First-principles data

Compound	Case	Theory	Remark	H binding energy relative to interstitial H 6.0 Å into a-InGaZnO₄, positive if bound, EF at the VBM of a-InGaZnO₄ [eV]
N on O's site with added H near the interface of amorphous SiO2 on amorphous InGaZnO4	6.5 Å into the amorphous InGaZnO4 from interface 1	r²SCAN	one site in one model; includes a wider rearrangement of the stack; an unsure charge correction; the passivant doesn't stay bonded at the defect; not checked against measurements	0.33